Simulation summary

Compound  Space group  Theory  Volume per atom [Å3/atom]
Sr2ScNbO6  R-3  SevenNet-l3i5 (machine-learned potential)  14
MoVC  I-42d, no. 122  PET-MAD-S 1.6 (machine-learned potential)  12